Simulation summary

Formula	Space group	System	Method	Remark	Result
trigonal Sn<sub>2</sub>ZnSb<sub>2</sub>	P3m1, no. 156	-	hybrid DFT (HSE06)	-	volume 28 A^3/atom
orthorhombic MgZrPt<sub>4</sub>Ga<sub>2</sub>	Amm2, no. 38	+3% biaxial strain in the (001) plane, other dimensions held	DFT (r2SCAN)	doubtful	strain energy per atom 31.80 meV/atom